Se1 Te1 Tl1 Y1 (P6₃mc, #186); r²SCAN+rVV10; D_calc 6.61 g/cm^3; signed distance to the hull of all other phases (positive above) 15 meV per atom; cohesive energy (E_coh) 4.37 eV per atom
Cu2 Ir1 Pt2 (P2₁/m, #11); GGA-PBEsol; formation enthalpy -0.1 eV per atom
Be4 N4 Si1 (Pnnm, #58); HSE; calculated minimum direct energy gap 5.93 eV; D_calc 2.99 g/cm^3; signed distance to the hull of all other phases (positive above) 43 meV per atom
Gd10 Lu3 O24 Sc3 (P1̄, #2); r²SCAN; maximum local moment m_max 6.84 μ_B; spontaneous magnetization 0.00 T; ferromagnetic stabilization energy relative to the lowest competing magnetic order -4 meV per magnetic atom
Lu3YO6 (R-3); r²SCAN+U ΔSCF, scaled to measurement; estimated E_abs (Ce³⁺, lowest 4f→5d) 2.46 eV
Cs1 P3 Pa2 (P3̄m1, #164); r²SCAN; net magnetization 0.0 Bohr magnetons per atom
CuAl₂O₄ spinel; r²SCAN; net magnetization 0.0 Bohr magnetons per atom
Al1 Ir2 Ta1 (I4/mmm, #139); DFT-LDA; D_calc 16.91 g/cm^3; signed distance to the hull of all other phases (positive above) 89 meV per atom; N(E_F) 0.23 per eV per atom
PbCdTeO6 (P-31c), (0001) surface; r²SCAN+rVV10; ionization potential (IP) 7.7 eV
Cl5 Tl2 U1 (Pnma, #62); r²SCAN+rVV10 (remark: the magnetic order is undecided); net magnetization 0.4 Bohr magnetons per atom
C3 Ta1 Ti2 (P4/nmm, #129), (001) surface plane; r²SCAN; adsorption energy of intact H₂ (r²SCAN) -0.06 eV
Al6 B2 C5 Mg2 (R3̄c, #167), (112̄0) surface plane; r²SCAN; specific surface energy 1.3 J/m^2
Hf5 N10 Sr2 Th3 (C2/m, #12); r²SCAN; shear modulus of elasticity 130 GPa; Young's modulus 319 GPa
I3 O1 Ta1 (P2₁/m, #11), (201) surface plane; r²SCAN+rVV10; specific surface energy 0.1 J/m^2
CuAl3PN5 (I-42m); r²SCAN+rVV10; K_0 221 GPa
Be1 O9 Si4 (C2, #5); r²SCAN; average volume per atom 12 A^3/atom